Computed values

| Formula | Space group | Theory | Computed band gap E_g [eV] |
|---|---|---|---|
| Au2S | Pn-3m, cubic | GW (G₀W₀@r2SCAN) | 3.32 |
| CdZnS2 | P3m1 | HSE | 2.49 |
| Co3Al2Si3O12 garnet | - | HSE | 5.04 |
| LiV2O5 | Pnma, orthorhombic | HSE | 2.22 |
| W2(HPO4)3(PO4) | P1, triclinic | HSE | 1.31 |
| NH4FeBr3 | P1, triclinic | HSE | 3.83 |
| Li3CmS3 | R-3, rhombohedral | HSE | 3.94 |
| Na3PaPu2Te6 | C2/m, monoclinic | HSE | 0.36 |